Relaxed structures from a DFT study of N on O's site near the interface of amorphous Al2O3 on amorphous InGaZnO4

They can include metastable forms and reference structures, such as a clean host or a free molecule. Learned potentials proposed many of the starting structures, and made any amorphous part.

A periodic cell (Al52Ga20In20NO157Zn20, charge +1), relaxed in r2SCAN:
270
Lattice="11 0 0 0 11 0 0 0 25.6374" pbc="T T T"
Ga 8.379 3.645 0.211
O 0.304 10.093 0.15
O 7.554 9.538 0.273
In 2.626 3.908 0.587
Zn 3.634 0.426 0.697
O 5.693 7.196 0.686
Zn 6.854 0.296 0.773
In 9.438 9.17 1.027
O 9.05 5.18 1.101
Ga 5.68 5.286 1.082
In 3.556 7.552 1.088
O 1.341 7.765 1.096
O 5.741 3.205 1.214
In 10.998 6.081 1.158
O 3.823 5.42 1.306
O 9.139 2.494 1.496
Zn 0.028 2.572 1.525
O 3.273 9.771 1.66
Zn 1.389 9.792 1.815
O 3.298 2.093 1.872
O 1 4.187 2.115
O 5.562 0.265 2.28
O 0.791 0.959 2.431
O 9.582 7.483 2.387
O 8.918 10.594 2.537
Ga 5.257 2.071 2.558
O 6.416 5.553 2.841
Zn 8.428 5.778 2.864
O 4.331 7.689 3.093
Zn 8.758 2.809 3.321
Ga 10.422 0.176 3.427
Ga 2.315 1.611 3.386
O 0.992 6.531 3.49
O 0.375 9.528 3.5
In 4.282 9.818 3.534
O 7.091 1.94 3.593
Ga 10.636 7.761 3.849
Ga 1.371 4.731 3.867
Zn 5.033 4.674 4.002
O 4.605 2.671 4.225
O 9.47 4.349 4.244
Zn 2.862 7.02 4.172
In 7.517 10.877 4.206
In 6.145 7.323 4.251
O 2.928 0.207 4.413
O 3.191 5.12 4.378
O 6.13 9.384 4.382
O 1.588 2.877 4.5
O 9.902 1.445 4.644
O 8.142 6.916 4.816
Ga 6.217 2.452 5.194
O 3.023 8.598 5.24
Zn 1.32 9.425 5.246
O 6.475 4.248 5.344
Zn 10.771 3.149 5.412
O 10.817 7.975 5.641
O 8.958 10.073 5.571
O 0.896 4.834 5.881
In 8.424 5.093 5.895
O 6.681 0.892 5.955
O 5.255 6.707 6.045
In 2.803 3.826 6.126
Zn 3.053 0.334 6.396
In 9.934 0.526 6.743
In 8.857 8.253 6.651
O 0.902 10.607 6.732
Zn 0.395 6.449 6.81
In 3.94 7.926 7.069
O 2.882 2.02 7.19
O 10.186 2.599 7.183
Zn 5.824 5.224 7.272
O 4.278 10.141 7.335
O 9.455 6.282 7.377
N 4.152 4.32 7.643
O 7.595 4.307 7.644
O 1.753 7.649 7.646
O 7.115 8.748 7.691
In 6.445 10.761 7.693
Ga 0.889 9.295 8.052
O 8.494 0.469 8.297
O 3.615 5.475 8.412
O 5.933 1.823 8.486
O 10.147 8.91 8.493
Ga 4.156 2.542 8.553
In 7.945 2.517 8.601
In 0.142 3.038 9.008
Zn 8.36 5.519 9.034
O 6.173 5.986 9.202
O 4.29 8.178 9.164
Ga 3.978 10.068 9.277
O 0.039 0.988 9.447
O 2.025 9.658 9.443
O 3.662 0.923 9.582
Zn 2.193 7.429 9.578
In 6.43 8.093 9.589
O 9.303 3.807 9.715
O 5.877 10.251 9.78
O 1.68 3.849 10.007
Zn 1.788 0.483 10.092
Ga 4.601 5.364 10.1
Ga 9.98 7.92 10.091
O 8.32 7.107 10.238
O 4.457 3.454 10.292
In 9.37 0.201 10.408
Zn 5.825 1.234 10.448
O 0.406 6.84 10.359
O 7.837 1.642 10.645
O 3.098 6.405 10.882
Ga 2.922 3.002 11.244
O 9.773 9.368 11.272
In 1.196 5.318 11.638
O 2.1 1.449 11.7
In 9.021 2.998 11.766
O 3.434 9.397 11.815
O 5.391 5.934 11.871
Ga 4.228 7.531 11.948
Zn 7.428 6.375 11.958
O 5.916 8.468 12.048
O 5.176 1.231 12.255
O 10.887 3.665 12.284
Zn 5.042 10.329 12.436
O 10.013 1.014 12.457
O 8.092 4.69 12.483
O 2.788 4.186 12.613
Ga 0.809 1.272 12.932
Ga 9.796 8.945 13.079
Zn 4.372 4.939 13.332
O 8.313 7.783 13.26
Ga 2.287 9.143 13.267
O 0.543 8.285 13.384
O 3.265 7.404 13.501
Ga 5.94 2.06 13.652
O 7.811 2.244 13.737
O 0.559 5.612 13.659
Ga 6.697 8.473 13.811
O 1.446 10.766 13.819
O 5.852 3.863 14.005
Al 10.984 4.011 14.082
Al 7.699 4.142 14.104
O 6.286 10.239 14.097
O 0.661 2.368 14.375
O 9.504 10.02 14.547
Al 0.633 7.013 14.628
In 9.322 1.138 14.779
O 9.368 3.864 14.896
O 7.417 5.644 15.083
O 3.066 9.294 15.086
O 4.1 5.733 15.314
Al 3.617 7.561 15.304
O 5.711 7.662 15.259
O 5.339 1.507 15.359
Al 1.867 10.493 15.55
O 10.194 7.3 15.591
O 1.952 6.817 15.735
Al 6.196 10.991 15.686
O 3.013 3.408 15.765
Al 5.777 5.77 15.856
O 0.638 4.275 16.034
Al 2.435 5.077 16.032
Al 8.642 6.545 16.039
Al 9.803 9.04 16.02
Al 1.34 2.535 16.073
O 7.847 0.379 16.226
O 2.181 1.016 16.284
O 8.168 8.302 16.345
Al 4.574 2.824 16.35
O 0.433 9.732 16.356
O 10.472 1.914 16.571
Al 9.768 3.629 16.708
O 5.704 4.168 16.782
O 5.524 9.814 16.808
Al 6.498 8.273 16.941
O 8.917 5.223 17.221
O 8.037 2.895 17.276
O 3.934 7.721 17.275
O 6.618 6.444 17.408
Al 7.24 4.421 17.638
O 2.71 10.23 17.741
Al 7.902 1.228 17.775
O 2.494 5.246 17.812
Al 4.162 9.368 17.827
O 4.267 1.98 17.86
Al 2.623 1.097 18.111
O 1.519 2.614 18.062
Al 0.967 9.643 18.059
Al 2.702 6.916 18.294
O 10.313 3.571 18.533
O 6.475 0.603 18.623
Al 10.864 1.832 18.632
Al 1.145 4.353 18.632
O 1.364 8.012 18.559
O 10.174 9.143 18.559
O 6.749 8.568 18.719
O 9.292 0.884 18.806
O 0.833 0.244 18.864
O 0.115 5.8 18.913
Al 7.207 6.856 19.166
Al 9.449 5.102 19.253
Al 10.694 7.495 19.284
Al 5.096 1.597 19.398
O 7.457 4.821 19.357
O 8.942 6.893 19.383
O 4.544 9.416 19.623
Al 9.475 10.349 19.645
Al 6.384 10.048 19.758
O 3.359 0.963 19.855
O 3.442 6.791 19.909
O 1.899 4.287 20.316
O 5.917 2.92 20.379
O 5.941 6.477 20.368
O 0.467 1.936 20.523
O 7.992 10.192 20.509
Al 0.961 0.245 20.742
Al 4.808 7.829 20.719
Al 6.134 4.722 20.79
O 5.6 0.455 20.858
Al 3.793 10.565 20.905
O 9.768 4.717 20.98
Al 2.945 5.536 21.04
O 0.127 7.536 21.007
O 2.092 9.879 20.962
O 10.453 10.411 21.085
Al 1.337 3.071 21.464
O 6.129 8.868 21.471
O 4.361 4.643 21.65
Al 6.508 1.821 21.711
Al 0.052 5.816 21.835
Al 1.684 8.188 21.791
O 3.596 8.211 22.02
Al 7.564 9.601 22.106
O 8.178 2.342 22.203
O 1.82 6.304 22.157
O 7.169 4.886 22.314
O 2.731 2.443 22.436
Al 8.841 4.175 22.413
O 0.509 4.014 22.655
O 3.955 10.926 22.714
O 0.955 0.464 22.834
Al 10.491 10.084 22.805
Al 4.12 3.435 22.925
O 9.005 8.97 22.908
O 7.066 0.104 23.072
O 5.586 2.454 23.107
O 9.806 5.972 23.105
Al 2.605 0.868 23.275
O 0.739 8.838 23.271
Al 4.154 7.896 23.646
Al 8.377 1.38 23.71
O 5.013 6.416 23.662
Al 5.391 10.81 23.75
Al 6.572 5.747 23.759
Al 9.251 7.434 23.801
O 9.793 0.36 23.991
O 9.3 3.61 24.151
Al 0.077 3.863 24.319
O 7.573 7.144 24.278
O 5.383 9.113 24.257
O 4.01 3.458 24.699
Al 0.493 0.656 24.763
O 2.83 8.098 24.765
O 2.313 0.615 24.951
Al 5.698 2.679 25.043
Al 1.042 8.433 25.015
O 7.468 1.949 25.149
O 6.674 4.561 25.122
O 5.206 0.821 25.193
O 0.456 2.377 25.235
O 10.256 7.744 25.231
O 1.003 5.014 25.258
Al 6.565 8.239 25.262

A periodic cell (Al52Ga20In20NO157Zn20, charge +2, net moment 1 μB), relaxed in r2SCAN:
270
Lattice="11 0 0 0 11 0 0 0 25.6374" pbc="T T T"
Ga 8.361 3.683 0.227
O 0.292 10.113 0.173
O 7.558 9.53 0.27
Zn 3.589 0.478 0.633
In 2.619 3.908 0.555
Zn 6.897 0.306 0.723
O 5.692 7.198 0.696
Ga 5.704 5.291 1.06
In 3.542 7.509 1.062
O 1.345 7.792 1.115
In 9.429 9.196 1.053
O 5.816 3.194 1.186
O 9.018 5.226 1.157
In 10.964 6.125 1.17
O 3.844 5.379 1.327
O 9.091 2.534 1.543
Zn 10.992 2.632 1.535
O 3.29 9.816 1.607
O 3.281 2.124 1.744
Zn 1.399 9.828 1.812
O 0.946 4.254 2.147
O 5.733 0.28 2.345
O 0.814 1.056 2.445
Ga 5.385 2.089 2.546
O 9.593 7.567 2.454
O 8.894 10.644 2.566
O 6.387 5.526 2.85
Zn 8.418 5.862 2.928
O 4.262 7.651 3.075
Ga 2.398 1.758 3.338
Zn 8.632 2.86 3.341
Ga 10.404 0.295 3.379
In 4.319 9.797 3.418
O 0.949 6.623 3.534
O 0.413 9.662 3.543
O 6.978 2.083 3.823
Zn 4.908 4.695 3.857
Ga 1.269 4.807 3.883
Ga 10.672 7.922 3.903
O 4.44 2.734 4.008
Zn 2.756 7.119 4.177
In 7.362 10.946 4.172
O 3.019 0.297 4.348
O 9.33 4.368 4.309
In 6.033 7.273 4.284
O 6.095 9.327 4.335
O 3.113 5.199 4.406
O 1.549 2.892 4.522
O 9.862 1.472 4.676
O 8.001 6.882 4.851
Zn 1.58 9.997 5.136
O 3.004 8.737 5.159
Ga 5.799 2.52 5.365
Zn 10.659 3.201 5.426
O 6.113 4.316 5.52
O 10.644 8.052 5.692
O 8.599 10.198 5.736
O 0.78 4.868 5.829
O 6.06 0.767 5.856
In 8.235 5.079 5.93
In 2.728 3.893 6.031
Zn 3.944 0.533 6.075
O 5.145 6.76 6.14
In 9.883 0.552 6.724
O 3.986 2.391 6.666
In 8.763 8.267 6.67
O 0.779 10.672 6.724
Zn 0.293 6.505 6.761
In 3.854 8.093 6.998
O 10.135 2.651 7.239
O 4.352 10.168 7.312
Zn 5.747 5.391 7.411
O 9.366 6.264 7.371
O 1.734 7.652 7.596
O 7.465 4.329 7.717
O 3.11 5.1 7.721
In 6.54 10.753 7.695
O 7.091 8.733 7.817
Ga 0.846 9.285 7.94
O 8.492 0.491 8.308
N 4.087 4.538 8.439
O 10.136 8.901 8.511
O 6.068 1.806 8.556
Ga 4.358 2.55 8.584
In 8.049 2.557 8.631
Zn 8.365 5.575 9.038
In 0.127 3.128 9.082
O 4.228 8.226 9.097
O 3.445 1.04 9.233
Ga 3.93 10.155 9.196
O 6.132 6.059 9.286
O 1.997 9.697 9.353
O 10.975 1.085 9.481
Zn 2.244 7.538 9.591
In 6.36 8.15 9.701
O 9.302 3.89 9.754
O 5.76 10.334 9.816
Zn 1.708 0.505 10.015
O 1.79 3.805 9.988
Ga 10.017 7.907 10.102
Ga 4.73 5.224 10.273
O 8.341 7.118 10.271
O 0.486 6.863 10.368
In 9.412 0.175 10.462
Zn 5.977 1.27 10.538
O 4.654 3.275 10.477
O 7.929 1.642 10.674
O 3.194 6.339 10.773
Ga 2.986 2.911 11.255
O 9.813 9.348 11.302
In 1.281 5.312 11.627
O 2.149 1.355 11.667
In 9.073 2.986 11.816
O 3.413 9.319 11.8
O 5.429 5.886 11.968
Zn 7.509 6.356 11.982
Ga 4.229 7.465 11.954
O 5.919 8.433 12
O 10.946 3.671 12.236
O 5.181 1.173 12.273
Zn 5.012 10.28 12.404
O 10.066 1.005 12.503
O 8.089 4.646 12.494
O 2.845 4.154 12.571
Ga 0.879 1.225 12.948
Ga 9.818 8.912 13.108
O 8.319 7.763 13.261
Ga 2.291 9.097 13.273
Zn 4.376 4.884 13.415
O 0.557 8.247 13.396
O 3.259 7.334 13.493
O 0.628 5.586 13.649
Ga 5.952 2.009 13.669
O 7.825 2.201 13.738
Ga 6.704 8.442 13.806
O 1.482 10.726 13.837
O 5.867 3.805 14.039
Al 0.035 3.992 14.057
Al 7.71 4.101 14.119
O 6.279 10.2 14.075
O 0.775 2.388 14.333
Al 0.655 6.976 14.641
O 9.521 9.979 14.57
In 9.333 1.091 14.784
O 9.409 3.836 14.86
O 7.434 5.609 15.084
O 3.106 9.251 15.067
O 5.724 7.629 15.246
O 4.122 5.702 15.329
Al 3.639 7.523 15.305
O 5.345 1.462 15.367
O 10.21 7.262 15.594
Al 1.919 10.453 15.571
O 1.974 6.791 15.749
Al 6.202 10.947 15.675
O 3.043 3.393 15.764
Al 5.801 5.742 15.872
O 0.659 4.254 16.036
Al 2.45 5.051 16.049
Al 8.654 6.515 16.042
Al 1.373 2.513 16.055
Al 9.83 9.004 16.053
O 7.85 0.337 16.216
O 2.214 0.996 16.273
O 8.184 8.271 16.342
O 0.47 9.69 16.346
Al 4.599 2.798 16.351
O 10.501 1.887 16.52
Al 9.801 3.604 16.683
O 5.727 4.14 16.793
O 5.537 9.778 16.802
Al 6.519 8.248 16.942
O 8.063 2.858 17.246
O 8.934 5.187 17.212
O 3.954 7.688 17.277
O 6.638 6.426 17.405
Al 7.269 4.376 17.637
O 2.728 10.199 17.709
Al 7.911 1.195 17.759
O 2.513 5.218 17.824
Al 4.179 9.335 17.825
O 4.281 1.961 17.86
Al 2.641 1.075 18.102
O 1.532 2.587 18.052
Al 0.987 9.614 18.051
Al 2.717 6.89 18.298
O 10.326 3.539 18.519
O 10.178 9.113 18.518
O 6.487 0.581 18.618
Al 10.882 1.805 18.628
Al 1.157 4.324 18.63
O 1.38 7.989 18.564
O 6.767 8.547 18.718
O 9.311 0.849 18.776
O 0.854 0.216 18.85
O 0.127 5.772 18.908
Al 9.463 5.073 19.248
Al 7.223 6.833 19.161
Al 10.707 7.468 19.273
Al 5.106 1.573 19.394
O 7.476 4.79 19.352
O 8.957 6.867 19.372
O 4.556 9.391 19.618
Al 9.478 10.314 19.62
O 3.372 0.932 19.845
Al 6.394 10.028 19.751
O 3.453 6.769 19.914
O 1.898 4.267 20.321
O 5.926 2.898 20.376
O 5.955 6.455 20.36
O 0.469 1.916 20.504
O 8.002 10.175 20.502
Al 0.964 0.223 20.726
Al 4.819 7.804 20.718
Al 6.144 4.702 20.779
O 5.612 0.432 20.855
Al 3.803 10.538 20.898
O 9.778 4.704 20.982
Al 2.949 5.514 21.04
O 0.136 7.523 20.998
O 2.099 9.862 20.959
O 10.461 10.376 21.056
Al 1.324 3.053 21.463
O 6.137 8.844 21.472
O 4.372 4.628 21.648
Al 6.521 1.802 21.701
Al 0.057 5.811 21.83
Al 1.69 8.174 21.786
O 3.602 8.202 22.015
Al 7.572 9.582 22.099
O 8.189 2.334 22.209
O 1.826 6.289 22.157
O 7.177 4.875 22.307
O 2.731 2.429 22.423
Al 8.848 4.166 22.416
O 0.503 3.991 22.664
O 3.955 10.912 22.708
O 0.933 0.462 22.793
Al 10.498 10.078 22.783
Al 4.127 3.411 22.91
O 9.015 8.966 22.906
O 7.07 0.086 23.069
O 5.593 2.424 23.1
O 9.826 5.98 23.109
Al 2.585 0.846 23.231
O 0.743 8.837 23.275
Al 4.154 7.894 23.641
Al 8.373 1.355 23.7
Al 6.581 5.752 23.739
O 5.019 6.418 23.673
Al 5.39 10.804 23.743
Al 9.262 7.438 23.807
O 9.795 0.35 23.984
O 9.289 3.651 24.177
Al 0.065 3.879 24.328
O 7.579 7.146 24.274
O 5.377 9.111 24.262
O 4.031 3.459 24.685
Al 0.47 0.67 24.757
O 2.823 8.076 24.762
O 2.278 0.605 24.903
Al 5.71 2.666 25.021
Al 1.038 8.443 25.02
O 7.483 1.938 25.139
O 6.687 4.577 25.112
O 5.213 0.81 25.201
O 0.428 2.387 25.252
O 0.992 5.022 25.283
O 10.256 7.751 25.252
Al 6.564 8.234 25.257

A periodic cell (Al52Ga20In20NO157Zn20, charge -1), relaxed in r2SCAN:
270
Lattice="11 0 0 0 11 0 0 0 25.6374" pbc="T T T"
O 7.552 9.479 0.181
O 0.272 9.896 0.174
Ga 8.298 3.717 0.304
In 2.537 3.902 0.506
O 5.699 7.174 0.649
Zn 6.923 0.251 0.654
Zn 3.549 0.581 0.701
Ga 5.678 5.27 1.025
In 3.553 7.465 1.041
In 9.395 9.059 0.977
O 8.975 5.29 1.074
O 1.383 7.71 1.094
O 5.817 3.208 1.157
In 10.96 6.111 1.181
O 3.826 5.35 1.277
O 9.056 2.617 1.61
Zn 10.96 2.862 1.641
O 3.325 9.867 1.622
O 0.386 0.934 1.68
O 3.021 2.179 1.726
Zn 1.454 9.633 1.77
O 0.954 4.413 2.169
O 5.835 0.341 2.32
O 8.785 10.505 2.446
O 9.66 7.529 2.451
Ga 5.811 2.157 2.602
O 6.378 5.499 2.794
Zn 8.476 5.765 2.948
Ga 10.361 0.235 3.009
O 4.241 7.655 3.025
Ga 2.805 2.078 3.538
Zn 8.911 2.836 3.543
O 0.448 9.715 3.459
In 4.237 9.809 3.488
O 1.05 6.676 3.603
O 7.171 2.116 3.877
O 4.582 2.728 3.892
Zn 4.913 4.731 3.918
Ga 10.761 7.948 3.875
Ga 1.304 4.826 3.992
In 7.319 10.944 4.045
In 6.095 7.279 4.088
O 9.474 4.541 4.171
Zn 2.857 7.073 4.244
O 6.082 9.316 4.214
O 3.021 0.41 4.377
O 10.051 1.354 4.393
O 1.498 2.958 4.441
O 3.168 5.164 4.584
O 7.981 6.798 4.841
O 2.938 8.803 5.103
Zn 1.552 10.137 5.095
O 6.293 4.305 5.397
Ga 5.723 2.555 5.523
O 10.579 8.175 5.652
O 8.409 10.166 5.682
O 6.058 0.75 5.758
Zn 0.067 3.156 5.91
In 8.405 4.865 5.945
O 0.854 5.049 5.868
O 5.154 6.894 5.917
Zn 3.843 0.739 6.193
In 9.76 0.614 6.363
In 8.612 8.136 6.421
O 9.257 2.802 6.605
In 2.707 4.168 6.626
N 4.158 2.614 6.72
Zn 0.29 6.657 6.737
O 0.656 10.734 6.667
In 3.827 8.078 6.936
Zn 5.664 5.361 7.02
O 4.311 10.195 7.2
O 9.424 6.276 7.304
O 1.213 2.905 7.462
In 6.651 10.681 7.482
O 1.696 7.766 7.611
O 7.115 8.628 7.746
O 7.301 4.59 7.808
O 3.905 5.447 7.911
Ga 0.834 9.42 7.942
O 8.606 0.511 8.102
In 8.104 2.638 8.464
O 6.238 1.746 8.571
Ga 4.504 2.372 8.554
O 10.199 9.129 8.759
Zn 8.506 5.617 8.982
O 4.243 8.258 9.013
Ga 4.032 10.167 9.077
In 0.329 3.209 9.274
O 2.052 9.792 9.319
O 3.617 0.974 9.389
O 9.379 3.862 9.604
O 5.921 10.305 9.553
O 0.094 1.196 9.739
Ga 4.398 5.394 9.717
Zn 2.289 7.756 9.674
In 6.404 8.165 9.687
O 4.508 3.527 10.049
O 6.072 6.1 9.98
In 9.505 10.941 9.975
O 1.919 4.13 10.12
Zn 1.839 0.524 10.162
O 8.449 7.105 10.214
Ga 10.083 7.955 10.247
Zn 6.265 1.014 10.488
O 0.616 7.01 10.486
O 8.158 1.463 10.568
O 3.326 6.485 10.827
Ga 3.084 3.083 11.226
O 9.806 9.424 11.389
O 2.241 1.544 11.738
In 1.436 5.476 11.736
Zn 7.345 6.139 11.74
O 5.884 8.686 11.744
In 9.134 2.826 11.777
O 3.35 9.405 11.877
Ga 4.301 7.595 12.024
O 5.317 1.234 12.147
O 10.938 3.8 12.087
O 8.093 4.523 12.394
Zn 4.986 10.357 12.458
O 3.063 4.292 12.569
O 10.176 1.185 12.827
O 5.692 6.503 12.859
Ga 1.007 1.334 13.075
O 8.294 7.706 13.219
Ga 9.718 8.893 13.163
Ga 2.245 9.114 13.341
Zn 4.49 5.055 13.495
O 3.193 7.372 13.516
O 0.514 8.261 13.465
Ga 5.964 2.039 13.643
O 0.717 5.569 13.739
Ga 6.559 8.151 13.654
O 7.824 2.2 13.774
Al 10.987 4.002 13.857
O 1.52 10.786 13.916
O 5.893 3.82 13.999
Al 7.742 4.104 14.074
O 6.172 9.999 14.057
O 1.021 2.667 14.325
O 9.502 9.928 14.649
Al 0.667 6.986 14.704
In 9.312 1.034 14.799
O 9.483 3.918 14.819
O 7.443 5.567 15.113
O 3.099 9.251 15.128
O 5.308 1.412 15.305
O 4.109 5.712 15.406
Al 3.645 7.53 15.361
O 5.704 7.604 15.367
O 10.216 7.224 15.646
Al 6.158 10.859 15.598
Al 1.93 10.454 15.654
O 1.977 6.796 15.822
O 3.067 3.405 15.866
Al 5.806 5.738 15.904
Al 1.391 2.551 16.098
Al 2.489 5.064 16.137
Al 8.653 6.483 16.066
Al 9.828 8.964 16.117
O 7.78 0.299 16.19
O 2.223 1.016 16.302
O 10.527 1.894 16.395
Al 4.606 2.738 16.377
O 0.702 4.273 16.421
O 8.198 8.219 16.425
O 0.475 9.664 16.392
Al 9.839 3.59 16.666
O 5.732 4.09 16.779
O 5.533 9.781 16.836
Al 6.509 8.229 16.958
O 8.066 2.805 17.193
O 8.927 5.142 17.223
O 3.945 7.699 17.335
O 6.633 6.373 17.442
Al 7.274 4.319 17.618
Al 7.882 1.149 17.738
O 2.718 10.192 17.726
O 4.306 1.904 17.899
O 2.598 5.224 17.908
Al 4.183 9.341 17.862
Al 2.637 1.062 18.142
O 1.523 2.531 18.118
Al 0.983 9.585 18.1
Al 2.731 6.896 18.353
O 10.27 3.475 18.525
Al 1.114 4.323 18.481
O 10.158 9.078 18.537
O 1.363 7.957 18.598
O 6.497 0.547 18.666
O 9.31 0.803 18.727
Al 10.878 1.79 18.716
O 6.744 8.508 18.743
O 0.087 5.75 18.849
O 0.827 0.183 18.875
Al 9.444 5.029 19.213
Al 7.198 6.79 19.168
O 7.459 4.707 19.345
Al 10.675 7.426 19.271
O 8.927 6.821 19.379
Al 5.114 1.513 19.459
O 4.553 9.36 19.647
Al 9.472 10.297 19.642
Al 6.383 9.984 19.791
O 3.34 0.899 19.888
O 3.454 6.767 19.967
O 1.826 4.267 20.303
O 5.945 6.387 20.369
O 0.411 1.891 20.505
O 5.964 2.8 20.453
O 7.991 10.185 20.52
Al 0.955 0.178 20.744
Al 4.843 7.771 20.744
Al 6.147 4.617 20.771
O 5.564 0.355 20.888
O 9.777 4.684 20.94
O 2.066 9.755 20.855
Al 3.752 10.481 20.945
Al 2.93 5.462 21.022
O 0.105 7.455 20.997
O 10.427 10.341 21.089
Al 1.294 3.027 21.442
O 6.198 8.777 21.48
O 4.356 4.567 21.625
Al 6.579 1.661 21.807
Al 0.067 5.759 21.798
Al 1.669 8.152 21.754
O 3.614 8.251 22.011
Al 7.587 9.617 22.14
O 8.248 2.333 22.232
O 1.835 6.272 22.153
O 7.18 4.843 22.291
Al 8.863 4.183 22.376
O 2.675 2.444 22.473
O 0.992 0.42 22.566
O 0.457 3.984 22.638
O 3.861 10.934 22.758
Al 4.118 3.365 22.905
Al 10.597 10.208 22.873
O 6.985 0.104 23.02
O 9.048 9.06 22.997
O 5.595 2.403 23.12
O 9.781 5.913 23.078
Al 2.464 0.855 23.305
O 0.755 8.818 23.253
O 5.019 6.425 23.62
Al 4.142 7.897 23.624
Al 6.573 5.741 23.695
Al 9.272 7.434 23.742
Al 5.339 10.818 23.737
Al 8.681 1.704 23.848
O 9.976 0.521 24.176
O 9.306 3.523 24.187
O 7.574 7.143 24.186
O 5.346 9.114 24.245
Al 0.087 3.945 24.322
O 4.024 3.444 24.681
O 2.826 8.044 24.753
O 2.159 0.561 24.974
Al 5.696 2.635 25.006
Al 1.032 8.359 24.979
O 6.681 4.581 25.075
O 5.18 0.805 25.219
O 7.489 1.948 25.166
O 0.986 5.152 25.212
O 10.262 7.632 25.202
Al 6.544 8.205 25.182
O 0.576 2.582 25.332
Al 0.434 0.741 25.462
